{"compound": "ScMnNa2S4", "space_group": "P2/m", "method": "r²SCAN", "site moments (Mn) [μB]": 3.82}
{"compound": "PaHgPbBr6", "space_group": "P-31c", "method": "r2SCAN+rVV10", "site moments (Pa) [μB]": 0.97}